InGaZnO4 with an amorphous structure, reaction Zn-O + HF → Zn-F + H-O of one molecule with one Zn-O bond, at one 1.97 Å bond picked as typical, with the attacked Zn bonded to 5 O, and the leaving O to 1 Ga, 1 Zn and 1 In at angles of 99° and 126° to the bond by PBE0-D3(BJ) on r2SCAN+rVV10 geometries (remark: a learned potential made the glass; the molecule falls apart with no barrier; the attacked bond doesn't fully break) → calculated HOMO–LUMO gap of the product cell at Γ 3.23 eV
ordered In0.125Al0.875N (space group Cm, No. 8), manganese incorporated on the aluminum sublattice, ordered alloy, Wyckoff position 4b, coordinated by 4 N at an average distance of 1.90 Å by r²SCAN → Mn–N nearest-neighbour bond length for charge +2 1.79 Å, off-center displacement of Mn (charge state +2) 0.02 Å, Mn–N nearest-neighbour bond length for charge +1 1.85 Å, off-center displacement of Mn (charge state +1) 0.03 Å, Mn–N nearest-neighbour bond length for charge 0 1.92 Å, off-center displacement of Mn (charge state 0) 0.02 Å